compound	space group	case	functional	remark	result
clean Ru(0001) surface after uptake of 15.9 Br atoms/nm²	-	reaction 1/2 Br2(g) → Br(surface), 0.76 nm² cell	rev-vdW-DF2//r²SCAN+rVV10	r2SCAN+rVV10 missed its lab check; a rebuilt layer, which a real surface needn't reach	mean energy change of the reaction on going from zero to this coverage -1.09 eV; interval-averaged reaction energy (coverage from 11.9/nm² to the current coverage) -0.17 eV
β-Si₃N₄(0001) bearing 6.0 NH₂ groups and 6.0 NH groups per nm²	-	reaction N-SiH3* + NH3 → N-SiH2(NH2)* + H2 (co-reactant's ligand exchange; following N-H* + SiH3(NiPr2) → N-SiH3* + HNiPr2; the grafted Si is bonded to one NH of the surface), 1.50 nm² cell	transition-state theory on HSE06-D3(BJ)//r²SCAN+rVV10	r2SCAN+rVV10 missed its lab check on barriers	log₁₀ of the first-order rate constant for reaction from the adsorbed state, in s⁻¹, at 300 °C -2.6; log₁₀ of the first-order rate constant for reaction from the adsorbed state, in s⁻¹, at 400 °C -0.9
germanium (Ge)	-	defect pair of As at a substitutional site and P at a substitutional site, in its lowest form at each charge	DD-r²SCAN	-	lowest eigenvalue of the elastic dipole tensor in charge state 0 (positive for lattice expansion) -2.7 eV; second-largest principal component of the elastic dipole tensor for charge state 0 (positive if the defect expands the lattice) -2.7 eV; maximum eigenvalue of the elastic dipole tensor Pij for q = 0 (positive = expansive) 7.2 eV
copper dialuminide (CuAl₂)	I4/mcm	Ti diffusion via vacancies, on Al's site, paired with a vacancy of Al	RPBE on r²SCAN geometries	not checked against measurements	impurity–vacancy binding energy (positive if attractive) 0.73 eV